Calculated properties

Crystal & Symmetry & Method & Volume per atom [A^3/atom] \\
\hline
Ga5N3As2 & C2 & DFT (PBEsol) & 15.1 \\
La6IrNi & P-1 & DFT (PBEsol) & 32.8 \\
Ti5TaSb2 & P-4m2 & PET-MAD-S 1.6 (machine-learned potential) & 17.7 \\
Ru5Pt3 & C2/m & DFT (PBEsol) & 13.9 \\
Mg2Pd4Pt2B & I4/mmm & DFT (PBEsol) & 14.3 \\
RuCuAl3 & I4mm & MACE-MPA-0 (machine-learned potential) & 13.6 \\
Sr2AuCu & P2_1/m & DFT (r2SCAN) & 28.8 \\
MoIr5RhGa & Pmmm & DFT (PBEsol) & 14.1 \\
Ag2Cd3HgAl2S8 & Pm & hybrid DFT (HSE06) & 23.7 \\
Sn6Ge2TeSe7 & I4/mmm & SG4 & 25.3 \\
SnS2 & P42/nmc & DFT (LDA) & 24.1 \\
Sc3Ru2NiSn3 & P-62m & DFT (r2SCAN) & 18.1 \\